{"formula": "PbGeTe2", "sg": "R3m, No. 160", "xc": "HSE06 hybrid DFT", "calculated E_g^dir [eV]": 1.13}
{"formula": "YCuTe2", "sg": "P3m1", "case": "temperature: 300", "xc": "r2SCAN meta-GGA", "lattice thermal conductivity along the c axis at 300 K (BTE, r2SCAN) [W/mK]": 3.11}
{"formula": "NbV5O15", "sg": "Cm", "xc": "r2SCAN meta-GGA", "calculated bandgap [eV]": 2.17}
{"formula": "SnGe2Te3", "sg": "P3m1, No. 156", "xc": "r2SCAN+rVV10", "calculated bandgap [eV]": 0.48}
{"formula": "W2Tc5Ge2", "sg": "I4/mmm, No. 139", "xc": "r2SCAN meta-GGA", "calculated bandgap [eV]": 0.00}
{"formula": "TlPb", "sg": "P6_3/mmc, No. 194", "xc": "DFT-LDA", "V/N [Å³ per atom]": 28.1}
{"formula": "ZnSb2O4", "sg": "P2_1/c, No. 14", "xc": "r2SCAN+rVV10", "elastic shear modulus [GPa]": 17, "Young's modulus (Y) [GPa]": 45}
{"formula": "La2HfO5", "sg": "Pnma, No. 62", "case": "temperature: 300", "xc": "HSE06 hybrid DFT", "maximum directional lattice thermal conductivity κ_lat at T = 300 K (BTE with HSE06 force constants) [W/mK]": 7.85, "average isotopically pure lattice thermal conductivity at 300 K (BTE, HSE06) [W/mK]": 5.11, "four-phonon scattering fraction for heat-carrying phonons at 300 K (BTE, HSE06) [%]": 4.0, "thermal-conductivity-weighted median phonon mean free path at 300 K from HSE06 BTE calculations [nm]": 59.8, "lattice thermal conductivity along the a axis at 300 K from the Boltzmann transport equation with HSE06 [W/mK]": 3.68, "HSE06 phonon thermal conductivity in the b direction at 300 K from Boltzmann transport theory [W/mK]": 7.85}
{"formula": "NaLa2BiTeSe", "sg": "P-3m1, No. 164", "xc": "HSE06 hybrid DFT", "calculated bandgap [eV]": 0.69}
{"formula": "Lu3SiSe2", "sg": "P-3m1, No. 164", "case": "(01-13) face", "xc": "r2SCAN meta-GGA", "surface energy σ [J/m2]": 0.82}
{"formula": "BaIrSi3", "sg": "I4mm, No. 107", "case": "(100) face", "xc": "r2SCAN meta-GGA", "WF [eV]": 3.41}
{"formula": "Pb3Hf2O9F2", "sg": "C2/c, No. 15", "xc": "r2SCAN+rVV10, averaged at 300 K", "avg. m_h* [m0]": 3.65}